DFT results

When SnMnAg2Te4 (Pmn21, No. 31) is calculated with r2SCAN+rVV10, the formation energy is -0.23 eV per atom.
We ran r²SCAN on CrHfGe (I4/mmm, No. 139) and found that its formation energy is -0.52 eV per atom.
When NASICON-type Ti4SnP6O24 is calculated with r²SCAN, the formation energy is -2.69 eV per atom.
When TaAuZn2 (P4mm) is calculated with r²SCAN, the formation energy is -0.10 eV per atom.
We ran r2SCAN+U on FeSb3(PO4)4 (Pm) and found that its formation energy is -2.07 eV per atom.
When C4H6CuN6Na2O4 (P2/c, No. 13) is calculated with r2SCAN+rVV10, the formation energy is -0.49 eV per atom.
When TiTaCr (Imma) is calculated with r²SCAN, the formation energy is 0.18 eV per atom.
When AlRu5Zr2Si2 (P4/mbm, No. 127) is calculated with r²SCAN, the formation energy is -0.79 eV per atom.